{"formula": "NiCoFe2", "sg": "P2/m", "case": "uniaxial [010] strain of +1%", "xc": "LDA", "magnetic moment [μB per atom]": 1.93}
{"formula": "NbWTi2O8", "sg": "Imm2", "case": "+1% uniaxial strain along [010]", "xc": "GGA-PBE", "mean density of states in a window of roughly ±0.4 eV centred on EF [states/eV per atom]": 0.586, "elastic strain energy [meV atom⁻¹]": 1.179, "σ_uniaxial (tensile > 0) [GPa]": 3.556}